Formula & Functional & Remark & Result \\
\hline
amorphous Ge30Sb13Se44.5S12.5 & a learned potential & - & density ρ 4.420 g cm⁻³; atomic number density ρ$_0$ 34.678 atoms/nm³; average coordination number Z 2.799 \\
glassy Ni$_{80}$Al$_{14}$P$_6$ & r2SCAN meta-GGA & a learned potential made the glass; some cells are partly ordered & density ρ 7.90 g cm⁻³ \\
amorphous Hf48La29Al23 oxide & r2SCAN+rVV10 & a learned potential made the glass & density ρ 7.23 g cm⁻³ \\
58ZnO-42SnO$_2$ glass (mol%) & r2SCAN+rVV10 & a learned potential made the glass & density ρ 6.216 g cm⁻³; elastic modulus (E) 119.208 GPa; average coordination number of the cations 5.000; mean nearest-neighbour bond distance 2.035 Å; formation energy -1.679 eV atom⁻¹ \\
Si$_{0.79}$Zr$_{0.21}$O$_{0.687}$N$_{0.875}$ glass & r2SCAN+rVV10 & a learned potential made the glass & density ρ 3.461 g cm⁻³; elastic modulus (E) 160.055 GPa; average coordination number of the cations 4.370; mean nearest-neighbour bond distance 1.830 Å; formation energy -1.962 eV atom⁻¹ \\
amorphous Ge22Si9Sb5Te64 & r2SCAN+rVV10 & a learned potential made the glass & density ρ 5.149 g cm⁻³; elastic modulus (E) 20.061 GPa; average atomic coordination 2.690; mean nearest-neighbour bond distance 2.671 Å; formation energy 0.044 eV atom⁻¹ \\
62.7ZrO$_2$-29.2HfO$_2$-8.1La$_2$O$_3$ glass (mol%) & r2SCAN+rVV10 & a learned potential made the glass & density ρ 6.69 g cm⁻³ \\
Ge$_{25}$S$_{67}$Se$_8$ glass & r2SCAN+rVV10 & a learned potential made the glass & density ρ 2.67 g cm⁻³ \\
amorphous Hf70Al25Si5 oxynitride with 50% N & r2SCAN+rVV10 & a learned potential made the glass & density ρ 8.28 g cm⁻³ \\
amorphous Sn67Zr20Ga8W5 oxide & r2SCAN+rVV10 & a learned potential made the glass & density ρ 6.245 g cm⁻³; elastic modulus (E) 120.197 GPa; average coordination number of the cations 5.915; mean nearest-neighbour bond distance 2.066 Å; formation energy -2.156 eV atom⁻¹ \\
75HfO$_2$-25TiO$_2$ glass (mol%) & r2SCAN+rVV10 & a learned potential made the glass & density ρ 8.21 g cm⁻³ \\
glassy Mo$_{70}$B$_{30}$ & r2SCAN meta-GGA & a learned potential made the glass & density ρ 9.00 g cm⁻³ \\
As$_{16}$Se$_{48}$S$_{26}$Te$_{10}$ glass & r2SCAN+rVV10 & a learned potential made the glass & density ρ 3.962 g cm⁻³; elastic modulus (E) 12.589 GPa; average atomic coordination 2.184; mean nearest-neighbour bond distance 2.366 Å; formation energy 0.052 eV atom⁻¹ \\
As$_{35}$Sb$_{17}$Te$_{48}$ glass & a learned potential & - & density ρ 5.591 g cm⁻³; atomic number density ρ$_0$ 31.129 atoms/nm³; average coordination number Z 2.809 \\
glassy Fe$_{36}$Co$_{32}$Ta$_{20}$W$_{12}$ & r2SCAN meta-GGA & a learned potential made the glass & density ρ 12.2 g cm⁻³ \\
glassy Co$_{63}$Ni$_{23}$Hf$_{14}$ & r2SCAN meta-GGA & a learned potential made the glass; some cells are partly ordered & density ρ 10.3 g cm⁻³ \\